Computed values

low-density a-InGaZnO4 model with ρ = 4.75 g·cm⁻³, O atom (bonded to 2 In and 1 Ga; 3.85 Å from the defect) at an O vacancy holding one H (charge +1; as H on metal; the missing O was bonded to 2 Ga and 1 Zn; nearest metals Zn at 2.0 Å, Ga at 2.5 Å, Ga at 3.3 Å, In at 3.6 Å and In at 3.7 Å)
functional: LAK on r²SCAN geometries
remark: such values missed their lab check; a learned potential made the glass; includes a lasting rearrangement of the glass
¹⁷O NMR quadrupolar coupling parameter C_Q: 4.16 MHz